Formula  Case  Method  Remark  net Bader charge of the reacting Si atom at the TS [e]  net Bader charge of the reacting Ru atom at the TS [e]
amorphous SiO$_2$ with 4.1 OH per 100 Å² of surface  reaction O-[C3H9Si]* + Ru(acac)3 → O-Ru(acac)2* + [C3H9Si]acac (Ru(acac)3 = tris(acetylacetonato)ruthenium) at a full inhibitor layer of (dimethylamino)trimethylsilane (bound by SiMe3(NMe2) + H* → SiC3H9* + C2H7N; 2.8 per nm²), less one molecule per cell,, 1.45 nm² cell  r2SCAN+rVV10  one patch of a glass that a learned potential made; the slab has a lower form  3.01  1.67